DFT results

Pt₂RhRu (space group No. 8) by DFT-r2SCAN => calculated E_g (with SOC) 0.00 eV
CeKCs₂Br₆ (space group No. 225) by r2SCAN+U => occupied Ce 4f band center relative to the valence band maximum -0.18 eV, 4p orbital population per Br atom (occupied states) 5.6, occupied Br 4p band center relative to the valence band maximum -2.41 eV
AuRh₅Mg₂B₂ (space group No. 127) by DFT-r2SCAN => NN Rh–B separation 2.11 Å, NN Mg–B separation 2.68 Å, NN Rh–Au separation 2.70 Å
Rh₅CoV₂ (space group No. 55) by DFT-r2SCAN => EFG tensor eigenvalue V_zz for V -0.42 ×10²¹ V/m², vanadium electric field gradient (EFG) asymmetry parameter 0.22, modulus of the vanadium nuclear quadrupole coupling e²Qq/h 0.534 MHz, V NQR frequency ν_NQR (highest line) 0.114 MHz, EFG tensor eigenvalue V_zz for Co -3.16 ×10²¹ V/m², cobalt electric field gradient (EFG) asymmetry parameter 0.22